DFT results

Q: What does r2SCAN on HSE06 geometries give for the Si-vacancy pair (SiGa–VP) in GaP (gallium phosphide) (charge +1, spin 1/2, about Cs symmetry, nucleus: P with 4 Ga at 2.35 to 2.38 Å, 5.89 Å from the atom with the most spin, mean of 2 alike) (remark: this charge is never the stable one; the isotropic part lacks core polarization)?
A: The isotropic component of the phosphorus-31 hyperfine tensor is 89.3 MHz and the dipolar ³¹P hyperfine coupling T (A∥ = A_iso + 2T) is 14.6 MHz.